Simulation summary

Task: estimate the rev-vdW-DF2//r²SCAN+rVV10 result for the reaction benzotriazole → C6H4N3* + H* (by N-H scission) on bare Mo(110) slab (1.12 nm² of surface per supercell) (remark: not checked against measurements).
Answer: reaction energy (from the separated reactants to the adsorbed products, with the surface annealed) -4.37 eV

Q: What does RPBE//rev-vdW-DF2 give for the reaction Ru(acac)2(CO)* → Ru(acac)2* + CO* on Ru(10-11) (acac: acetylacetonate) (remark: this method puts whole depositions too far uphill)?
A: The reaction energy (each species adsorbed separately) is 0.00 eV.

Q: What does TASK give for a Si vacancy near the interface of SiO2 on Si(001) under 1.5% biaxial compression (depth 7.7 Å in Si (interface 1), site coordinated by 4 Si) (remark: one site in one model; the same calculation in HSE06 missed its lab check)?
A: The effective correlation energy U (charge +1) is 0.26 eV, the effective correlation energy U (charge 0) is 0.58 eV and the effective correlation energy U (charge -1) is 0.36 eV.

Q: What does transition-state theory on HSE06-D3(BJ)//r²SCAN+rVV10 give for the reaction Ru(tmm)(CO)3 → Ru(tmm)(CO)2* + CO (Ru(tmm)(CO)3 = tricarbonyl(trimethylenemethane)ruthenium) at a full inhibitor layer of acetylacetone (enol) (bound by Hacac + OH* → C5H7O2* + H2O; 2.0 per nm²), less one molecule per cell, on amorphous TiO2 with 4.1×10¹⁴ OH/cm² (1.46 nm² surface unit cell, gas-phase pressure of 10 Pa) (remark: not checked against measurements; one patch of a glass that a learned potential made; with estimated vibrations)?
A: The Arrhenius activation energy of desorption of the gaseous product (250 °C) is 0.29 eV and the log10 of the rate constant of desorption of the gaseous product in s⁻¹ (250 °C) is 11.5.